DFT results

[PBEsol] single Ag adatom at a type-A step edge (square microfacet) of Cu(111) (remark: the same calculation in r2SCAN+rVV10 missed its lab check on metal adatoms): adsorption energy at the step's foot, from the free atom (negative if bound) = -3.136 eV
[RPBE] adsorbed Rh monomer at a type-B step (triangular microfacet) on Ir(111) (remark: the same calculation in r2SCAN+rVV10 missed its lab check on metal adatoms): adsorption energy at the step's foot, from the free atom (negative if bound) = -4.820 eV
[PBEsol] single Rh adatom at a type-A step edge (square microfacet) of Ag(111) (remark: the same calculation in r2SCAN+rVV10 missed its lab check on metal adatoms; the adatom is metastable, as it's lower once it enters or rearranges the surface): adsorption energy at the step's foot, from the free atom (negative if bound) = -4.613 eV
[RPBE] adsorbed Ag monomer at a type-B step (triangular microfacet) on Zn(0001) (remark: the same calculation in r2SCAN+rVV10 missed its lab check on metal adatoms): adsorption energy at the step's foot, from the free atom (negative if bound) = -1.800 eV
[PBEsol] lone Mg adatom at an A-type step edge on the Mg(0001) surface (remark: the same calculation in r2SCAN+rVV10 missed its lab check on metal adatoms): adsorption energy at the step's foot, from the free atom (negative if bound) = -1.529 eV
[PBEsol] a single Cr adatom at an A step (with a square microfacet) of Au(111) (remark: the same calculation in r2SCAN+rVV10 missed its lab check on metal adatoms): adsorption energy at the step's foot, from the free atom (negative if bound) = -3.517 eV
[r2SCAN+rVV10] single Zn adatom at a close-packed step of fcc Co(100) (remark: this method missed its lab check on metal adatoms): adsorption energy at the step's foot, from the free atom (negative if bound) = -2.308 eV
[PBEsol] one adsorbed Al atom at an A-type step (square microfacet) of Al(111) with an alternating Al–Mg step edge (remark: the same calculation in r2SCAN+rVV10 missed its lab check on metal adatoms; the adatom is metastable, as it's lower once it enters or rearranges the surface; the added element's arrangement is assumed): adsorption energy at the step's foot, from the free atom (negative if bound) = -3.606 eV
[r2SCAN+rVV10] adsorbed Ru monomer at a type-B step (triangular microfacet) on Hf(0001) (remark: this method missed its lab check on metal adatoms; the adatom is metastable, as it's lower once it enters or rearranges the surface; the slab's magnetism may be an artefact): adsorption energy at the step's foot, from the free atom (negative if bound) = -7.477 eV
[r2SCAN+rVV10] adsorbed Ag monomer at a type-B step (triangular microfacet) on Rh(111) (remark: this method missed its lab check on metal adatoms; the slab's magnetism may be an artefact): adsorption energy at the step's foot, from the free atom (negative if bound) = -3.409 eV
[RPBE] single Cu atom adsorbed at a close-packed step of Nb(110) (remark: the same calculation in r2SCAN+rVV10 missed its lab check on metal adatoms; the slab's magnetism may be an artefact): adsorption energy at the step's foot, from the free atom (negative if bound) = -3.359 eV
[RPBE] single Nb adatom at a type-A step edge (square microfacet) of Ni(111) (remark: the same calculation in r2SCAN+rVV10 missed its lab check on metal adatoms; the adatom is metastable, as it's lower once it enters or rearranges the surface): adsorption energy at the step's foot, from the free atom (negative if bound) = -6.211 eV